According to r2SCAN+rVV10, the reaction Si3H8 → SiH(SiH3)2* + H* (opening one of the surface's Si-Ge bonds) on Si0.5Ge0.5(100)-(2×1), with one H on each dimer atom (1.22 nm² cell) (remark: one random arrangement of the alloy) has a length of the new Si-Ge bond in the product of 2.38 Å and a length of the new H-Si bond in the product of 1.49 Å.